B3LYP-D4/C-PCM with 12 explicit outer waters run on [SrCl(OH)(H₂O)₅] in aqueous solution, spin singlet, pentagonal-bipyramidal coordination finished: d_avg(Sr–Cl) = 2.900 Å, mean Sr–O(hydroxo) distance = 2.559 Å, mean strontium–oxygen distance for inner-sphere water ligands = 2.651 Å, nHB donated to outer-shell waters = 8, number of hydrogen bonds donated to the solute by outer-shell water molecules = 7